First-principles data

At the PBEsol on HSE06 geometries level, Mn on Ga's site next to Sc on Ga's site in wurtzite GaN (space group P63mc) (charge +1, spin 3/2, about Cs symmetry, nucleus: Ga with 4 N at 1.93 to 2.01 Å, 3.15 Å from the atom with the most spin, mean of 2 alike) shows a ⁶⁹Ga nuclear quadrupole coupling eQV_zz/h of 20.3 MHz and an atomic spin population (Voronoi partitioning) of 0.009 electrons.